{"compound": "gas-phase reaction Si(OiPr)4 → SiH(OiPr)3 + Me2CO", "method": "transition-state theory on PBE0-D3(BJ)", "remark": "not checked against measurements", "log10 of the first-order rate coefficient at the high-pressure limit, in s⁻¹, at 200 °C": -18.6, "log10 of the first-order rate coefficient at the high-pressure limit, in s⁻¹, at 300 °C": -13.0, "log10 of the first-order rate coefficient at the high-pressure limit, in s⁻¹, at 400 °C": -9.0}
{"compound": "gas-phase reaction SiF3(NMe2) → SiHF3 + MeN=CH2", "method": "transition-state theory on r²SCAN-D4//PBE0-D3(BJ)", "remark": "not checked against measurements", "log10 of the first-order rate coefficient at the high-pressure limit, in s⁻¹, at 200 °C": -21.4, "log10 of the first-order rate coefficient at the high-pressure limit, in s⁻¹, at 300 °C": -15.3, "log10 of the first-order rate coefficient at the high-pressure limit, in s⁻¹, at 400 °C": -11.1}
{"compound": "gas-phase reaction Si(NHiPr)(NMe2)3 → Si(NH2)(NMe2)3 + propene", "method": "transition-state theory on ωB97M(2)//PBE0-D3(BJ)", "remark": "not checked against measurements", "log10 of the first-order rate coefficient at the high-pressure limit, in s⁻¹, at 200 °C": -19.4, "log10 of the first-order rate coefficient at the high-pressure limit, in s⁻¹, at 300 °C": -13.7, "log10 of the first-order rate coefficient at the high-pressure limit, in s⁻¹, at 400 °C": -9.6}
{"compound": "gas-phase reaction AlMe2(nPr) → AlHMe2 + propene", "method": "transition-state theory on r²SCAN-D4//PBE0-D3(BJ)", "remark": "not checked against measurements; the saddle lies below the separated products", "log10 of the first-order rate coefficient at the high-pressure limit, in s⁻¹, at 200 °C": 1.2, "log10 of the first-order rate coefficient at the high-pressure limit, in s⁻¹, at 300 °C": 3.2, "log10 of the first-order rate coefficient at the high-pressure limit, in s⁻¹, at 400 °C": 4.7}
{"compound": "gas-phase reaction ZnH(SiH3) → Zn + SiH4", "method": "transition-state theory on CCSD(T)//PBE0-D3(BJ)", "remark": "not checked against measurements", "log10 of the first-order rate coefficient at the high-pressure limit, in s⁻¹, at 200 °C": -16.8, "log10 of the first-order rate coefficient at the high-pressure limit, in s⁻¹, at 300 °C": -11.5, "log10 of the first-order rate coefficient at the high-pressure limit, in s⁻¹, at 400 °C": -7.7}
{"compound": "gas-phase reaction B(OEt)3 → B(OH)(OEt)2 + C2H4", "method": "transition-state theory on ωB97M-V//PBE0-D3(BJ)", "remark": "not checked against measurements", "log10 of the first-order rate coefficient at the high-pressure limit, in s⁻¹, at 200 °C": -16.4, "log10 of the first-order rate coefficient at the high-pressure limit, in s⁻¹, at 300 °C": -11.0, "log10 of the first-order rate coefficient at the high-pressure limit, in s⁻¹, at 400 °C": -7.3}
{"compound": "gas-phase reaction InH2(tBu) → InH3 + Me2C=CH2", "method": "transition-state theory on CCSD(T)//PBE0-D3(BJ)", "remark": "not checked against measurements", "log10 of the first-order rate coefficient at the high-pressure limit, in s⁻¹, at 200 °C": -4.5, "log10 of the first-order rate coefficient at the high-pressure limit, in s⁻¹, at 300 °C": -1.5, "log10 of the first-order rate coefficient at the high-pressure limit, in s⁻¹, at 400 °C": 0.7}
{"compound": "the gas-phase reaction TiCp(OiPr)3 → TiCp(OH)(OiPr)2 + propene", "method": "transition-state theory on PBE0-D3(BJ)", "remark": "not checked against measurements", "log10 of the first-order rate coefficient at the high-pressure limit, in s⁻¹, at 200 °C": -13.6, "log10 of the first-order rate coefficient at the high-pressure limit, in s⁻¹, at 300 °C": -8.8, "log10 of the first-order rate coefficient at the high-pressure limit, in s⁻¹, at 400 °C": -5.5}
{"compound": "the gas-phase reaction InMe2(NHMe) → InHMe2 + HN=CH2", "method": "transition-state theory on ωB97M-V//PBE0-D3(BJ)", "remark": "not checked against measurements", "log10 of the first-order rate coefficient at the high-pressure limit, in s⁻¹, at 200 °C": -3.4, "log10 of the first-order rate coefficient at the high-pressure limit, in s⁻¹, at 300 °C": -0.5, "log10 of the first-order rate coefficient at the high-pressure limit, in s⁻¹, at 400 °C": 1.5}
{"compound": "gas-phase reaction BH2I → BH + HI", "method": "transition-state theory on r²SCAN-D4//PBE0-D3(BJ)", "remark": "not checked against measurements; the saddle lies below the separated products; the program warned about an electronic state", "log10 of the first-order rate coefficient at the high-pressure limit, in s⁻¹, at 200 °C": -31.6, "log10 of the first-order rate coefficient at the high-pressure limit, in s⁻¹, at 300 °C": -23.2, "log10 of the first-order rate coefficient at the high-pressure limit, in s⁻¹, at 400 °C": -17.5}
{"compound": "gas-phase reaction Ba(NEt2)2 → BaH(NEt2) + EtN=CHMe", "method": "transition-state theory on r²SCAN-D4//PBE0-D3(BJ)", "remark": "not checked against measurements; the saddle lies below the separated products", "log10 of the first-order rate coefficient at the high-pressure limit, in s⁻¹, at 200 °C": 2.2, "log10 of the first-order rate coefficient at the high-pressure limit, in s⁻¹, at 300 °C": 4.7, "log10 of the first-order rate coefficient at the high-pressure limit, in s⁻¹, at 400 °C": 6.0}
{"compound": "gas-phase reaction Mo(OEt)6 → Mo(OH)(OEt)5 + C2H4", "method": "transition-state theory on PBE0-D3(BJ)", "remark": "not checked against measurements", "log10 of the first-order rate coefficient at the high-pressure limit, in s⁻¹, at 200 °C": -14.3, "log10 of the first-order rate coefficient at the high-pressure limit, in s⁻¹, at 300 °C": -9.4, "log10 of the first-order rate coefficient at the high-pressure limit, in s⁻¹, at 400 °C": -5.9}